First-principles data

Crystal & Space group & System & Functional & Remark & Surface energy [J/m²] \\
\hline
Pt-Cu compound Pt2Cu13 & P-1, No. 2 & (1 0 0) surface, 10.6 Å film & PET-OMAD-S (machine-learned potential) & - & 1.93 \\
ordered Cd0.25Zn0.75S0.5Se0.5(0 1 0) surface & Cm, No. 8 & 4.0 Å film & r²SCAN+D4 & - & 0.45 \\
Ta-W-Mo compound Ta3W3Mo & R3m, No. 160 & (11-20) surface, 11.3 Å film & DFT (r2SCAN) & - & 3.05 \\
iron cobalt gallium silicide FeCoGaSi & F-43m, No. 216 & (1 1 0) surface, 5.9 Å film & DFT (r2SCAN) & doubtful: the cells may be in different spin or electronic states, so their differences needn't come from the stated change & 1.69 \\
ordered Ga0.2Al0.8P0.4As0.6(1 0 0) surface & I-4m2, No. 119 & 5.9 Å film & GAM & doubtful: it includes the strain energy of another functional's geometry & 0.73 \\
Sr-Ni-Al compound SrNiAl2 & R-3m, No. 166 & (11-20) surface, 12.5 Å film & MACE-MPA-0 (machine-learned potential) & - & 0.99 \\
radium nitride RaN2 & C2/c, No. 15 & (0 1 0) surface, 6.7 Å film & DFT (r2SCAN) & - & 0.61 \\
Zr2Ti3C2N3(1 0 0) surface & C2/m, No. 12 & 17.9 Å film & DFT (PBEsol) & - & 3.83 \\
HNiOCl(0 1 0) surface & R3m, No. 160 & 8.1 Å film & HISS & doubtful: it includes the strain energy of another functional's geometry & 0.37 \\
lutetium titanium oxide Lu2TiO5 & Cmcm, No. 63 & (0 0 1) surface, 5.1 Å film & SCAN+rVV10 & doubtful: it includes the strain energy of another functional's geometry & 1.76 \\
W-Zn-Al compound WZnAl2 & I-4m2, No. 119 & (1 0 0) surface, 9.2 Å film & DFT (r2SCAN) & - & 2.41 \\
GaAl2P3 & Cmc21 & (010) surface, 10.0 Å film & DFT-LDA & doubtful: it includes the strain energy of another functional's geometry & 0.99 \\
Ti-Fe-Ir-Ga compound TiFeIrGa & F-43m, No. 216 & (1 1 0) surface, 10.5 Å film & DFT (PBEsol) & - & 2.50 \\
Mn-Fe-Co compound Mn5FeCo6 & Cmmm, No. 65 & (0 1 0) surface, 17.9 Å film & DFT (r2SCAN) & - & 2.41 \\
alpha-ReCsO4(0 0 1) surface & - & 14.7 Å film & PET-OMat-S (machine-learned potential) & - & 0.10 \\
copper cadmium gallium sulfide CuCdGaS3 & Cm, No. 8 & (0 1 0) surface, 7.7 Å film & DFT (r2SCAN) & - & 0.44 \\
V-Co-Pd compound V2CoPd & P4/mmm, No. 123 & (1 1 0) surface, 7.4 Å film & r²SCAN+rVV10 & - & 2.78 \\
Nb-W-Mo compound Nb8W2Mo & C2/m, No. 12 & (1 1 0) surface, 8.5 Å film & MACE-MPA-0 (machine-learned potential) & - & 2.60 \\
Ga2S2Te(0 1 0) surface & Cc, No. 9 & 13.9 Å film & DFT (r2SCAN) & - & 0.58 \\
vanadium platinum silicide V2PtSi2 & P4/mbm, No. 127 & (1 0 0) surface, 6.2 Å film & DFT (PBEsol) & - & 2.45 \\
HgSnBi2 & Fm-3m & (110) surface, 13.5 Å film & HISS+SOC & doubtful: it includes the strain energy of another functional's geometry & 0.19 \\
YbPdBi & F-43m & (110) surface, 11.7 Å film & MACE-MPA-0 (machine-learned potential) & - & 0.82 \\
Ba2SiO4(0 1 0) surface & P21/m, No. 11 & 8.5 Å film & DFT (r2SCAN) & - & 0.65 \\
La6CN2(1 1 0) surface & P-1, No. 2 & 9.2 Å film & hybrid DFT (HSE06) & doubtful: it includes the strain energy of another functional's geometry & 0.74 \\